CuPt-ordered InGaP2 [R3m] | RPBE+D3 | lowest Γ-point phonon frequency excluding acoustic modes (imaginary reported as negative) 60.99 cm^-1
La2YScO6 [No. 156] | MACE-MPA-0+D3(BJ) (machine-learned potential) | lowest Γ-point phonon frequency excluding acoustic modes (imaginary reported as negative) 45.76 cm^-1
TeSe3 [No. 123] | LDA | lowest Γ-point phonon frequency excluding acoustic modes (imaginary reported as negative) 63.43 cm^-1
Fe2CoNi [P4/mmm] | LDA | lowest Γ-point phonon frequency excluding acoustic modes (imaginary reported as negative) 199.8 cm^-1
InGaSe2 [No. 160] | PET-OMAD-S+D3(BJ) (machine-learned potential) | lowest Γ-point phonon frequency excluding acoustic modes (imaginary reported as negative) 40.12 cm^-1
CaMnS2 [R3m] | SevenNet-0 (machine-learned potential) (remark: not the ground state) | lowest Γ-point phonon frequency excluding acoustic modes (imaginary reported as negative) 64.10 cm^-1
half-Heusler LuNiBi | PBE | lowest Γ-point phonon frequency excluding acoustic modes (imaginary reported as negative) 124.4 cm^-1
Cd2SeTe [P-4m2] | PBEsol | lowest Γ-point phonon frequency excluding acoustic modes (imaginary reported as negative) 37.92 cm^-1
MgCdNF [No. 156] | PBE | lowest Γ-point phonon frequency excluding acoustic modes (imaginary reported as negative) 73.13 cm^-1
InGaPSb [No. 156], on the lattice of InGaAsSb | PBEsol | lowest Γ-point phonon frequency excluding acoustic modes (imaginary reported as negative) 47.11 cm^-1
Sr3Ga [No. 225] | SevenNet-l3i5 (machine-learned potential) | lowest Γ-point phonon frequency excluding acoustic modes (imaginary reported as negative) 39.77 cm^-1
Ga2AlAs3 [No. 156] | GFN1-xTB (tight binding) | lowest Γ-point phonon frequency excluding acoustic modes (imaginary reported as negative) 42.77 cm^-1
YScAl2O6 [No. 164] | PBE | lowest Γ-point phonon frequency excluding acoustic modes (imaginary reported as negative) 118.8 cm^-1
AgCuIn4 [No. 97] | MACE-MPA-0 (machine-learned potential) | lowest Γ-point phonon frequency excluding acoustic modes (imaginary reported as negative) 50.49 cm^-1
WNbO4 [No. 65], +3% biaxial strain in the (001) plane | PBEsol | lowest Γ-point phonon frequency excluding acoustic modes (imaginary reported as negative) 154.5 cm^-1
nitratine (NaNO3) [R-3c], +0.75% biaxial strain in the (0001) plane | PBEsol | lowest Γ-point phonon frequency excluding acoustic modes (imaginary reported as negative) 69.27 cm^-1 | ⟨ε∞⟩ 2.277 | isotropically averaged refractive index n(λ → ∞) 1.509 | Δn (ne − no) -0.231 [experimental value: unstrained NaNO3 (R-3c): size of the birefringence 0.25 (at 589 nm); unstrained NaNO3 (nitratine, R-3c): refractive index 1.5 (at 589 nm, mean refractive index)]
HfC [P63mc], -1% biaxial strain in the (0001) plane | PBE | lowest Γ-point phonon frequency excluding acoustic modes (imaginary reported as negative) 66.80 cm^-1
SiGe [No. 187], -1% biaxial strain in the (10-10) plane | Tersoff (force field) | lowest Γ-point phonon frequency excluding acoustic modes (imaginary reported as negative) 123.5 cm^-1
CdS (cadmium sulfide) [No. 194] | LDA | lowest Γ-point phonon frequency excluding acoustic modes (imaginary reported as negative) 59.95 cm^-1
TaPd3 [No. 221] | rev-vdW-DF2 | lowest Γ-point phonon frequency excluding acoustic modes (imaginary reported as negative) 105.6 cm^-1
MgCrO4 (magnesium chromate) [No. 141] | RPBE | lowest Γ-point phonon frequency excluding acoustic modes (imaginary reported as negative) 80.63 cm^-1
Na2LiF3 [No. 164], -2% biaxial strain in the (0001) plane | PBEsol+D3(BJ) | lowest Γ-point phonon frequency excluding acoustic modes (imaginary reported as negative) 153.7 cm^-1
InAlSb2 [No. 115], -2.25% biaxial strain in the (001) plane | LDA | lowest Γ-point phonon frequency excluding acoustic modes (imaginary reported as negative) 42.38 cm^-1
MgTeO4 [No. 63] | MACE-MPA-0 (machine-learned potential) | lowest Γ-point phonon frequency excluding acoustic modes (imaginary reported as negative) 88.96 cm^-1